Computed values

Within GGA-PBEsol, Al3Zn3Sb2AsSe3 in Cm, monoclinic is found to have a formation energy per atom of -0.43 eV per atom.

Within GGA-PBEsol, Y2ZnAl6 in C2/m (remark: doubtful: it relaxed to a cell whose proportions differ from the given one's by over 8%) is found to have a formation energy per atom of -0.39 eV per atom.

PdGa6La in P4/mmm, tetragonal was studied in PET-MAD-S 1.6 (machine-learned potential), where its formation energy per atom equals -0.58 eV per atom.

TaZr3N in Pm-3m, cubic was studied in DFT-LDA, where its formation energy per atom equals -0.82 eV per atom.

Within r2SCAN meta-GGA, Ga2In2BNP4 in Cm, monoclinic is found to have a formation energy per atom of -0.21 eV per atom.

Within r2SCAN meta-GGA, PtNi8La2Si in Immm, orthorhombic is found to have a formation energy per atom of -0.46 eV per atom.

Within rVV10, GaZnTiMg in Pmmm, orthorhombic is found to have a formation energy per atom of -0.24 eV per atom.

SnCd2GeP4 in I-4, tetragonal was studied in r2SCAN meta-GGA, where its formation energy per atom equals -0.17 eV per atom.

Within r²SCAN+rVV10, Pd5Ge2Si3 in P4/mmm, tetragonal is found to have a formation energy per atom of -0.23 eV per atom.

InPt2Y2 in Immm, orthorhombic was studied in PET-OMat-S (machine-learned potential), where its formation energy per atom equals -1.04 eV per atom.

Within GGA-PBEsol, InKS2 in I-4m2, tetragonal is found to have a formation energy per atom of -0.93 eV per atom.

Within SCAN, Ir2LaMgGe2 in P-3m1, trigonal (remark: doubtful: it includes the strain energy of another functional's geometry) is found to have a formation energy per atom of -0.82 eV per atom.

ZrVSn in P4/nmm was studied in optB86b-vdW (remark: doubtful: it includes the strain energy of another functional's geometry), where its formation energy per atom equals -0.32 eV per atom.

Within DFT-LDA, Ru3W in P63/mmc, hexagonal (remark: doubtful: it includes the strain energy of another functional's geometry) is found to have a formation energy per atom of -0.06 eV per atom.

Within vdW-DF3-opt2, Rb2SeF4Br2 in I4/mmm, tetragonal is found to have a formation energy per atom of -1.97 eV per atom.

NbTa2C2Si in I4mm, tetragonal was studied in WC (remark: doubtful: it includes the strain energy of another functional's geometry), where its formation energy per atom equals -0.36 eV per atom.

Within BLYP, BaAuCuGe2 in I-4m2 (remark: doubtful: it includes the strain energy of another functional's geometry) is found to have a formation energy per atom of -0.35 eV per atom.

WVCN in P3m1, trigonal was studied in vdW-DF-cx, where its formation energy per atom equals -0.71 eV per atom.

Rh2MoW in I4/mmm, tetragonal was studied in HSE06 hybrid DFT (remark: doubtful: it includes the strain energy of another functional's geometry), where its formation energy per atom equals -0.23 eV per atom.

AuNa4Br3 in Cmmm, orthorhombic was studied in rSCAN (remark: doubtful: it includes the strain energy of another functional's geometry), where its formation energy per atom equals -1.43 eV per atom.

Cs2Na2Mg4Sb3As in I4mm was studied in optPBE-vdW, where its formation energy per atom equals -0.59 eV per atom.

Ag2ZnSnS3Te in Cm was studied in HSE06 hybrid DFT, where its formation energy per atom equals -0.43 eV per atom.

Within DFT-LDA, HfLi2I6 in R-3, rhombohedral is found to have a formation energy per atom of -1.55 eV per atom.

VB4 in Immm, orthorhombic was studied in AM05, where its formation energy per atom equals -0.34 eV per atom.

GaInBSb3 in Imm2, orthorhombic was studied in HSE06 hybrid DFT (remark: doubtful: it includes the strain energy of another functional's geometry), where its formation energy per atom equals 0.15 eV per atom.

KIBr2 in R-3m was studied in GGA-PBEsol, where its formation energy per atom equals -1.08 eV per atom.

Within GGA-PBEsol, Au6Nb3Ta in Amm2, orthorhombic is found to have a formation energy per atom of -0.15 eV per atom.

PbGe3 in I-42d was studied in rMS-RPBEl (remark: doubtful: it includes the strain energy of another functional's geometry), where its formation energy per atom equals 0.15 eV per atom.

Al3In2As3Sb2 in Imm2, orthorhombic was studied in GGA-PBEsol, where its formation energy per atom equals -0.21 eV per atom.

Within r2SCAN meta-GGA, Ca4Cu2SbAsBi2 in Cm, monoclinic is found to have a formation energy per atom of -0.77 eV per atom.

Within PET-MAD-S 1.6 (machine-learned potential), Ge11Si5 in P3m1, trigonal is found to have a formation energy per atom of 0.02 eV per atom.

Within DFT-LDA, ZnAlInO4 in R3m, rhombohedral (remark: doubtful: it includes the strain energy of another functional's geometry) is found to have a formation energy per atom of -2.40 eV per atom.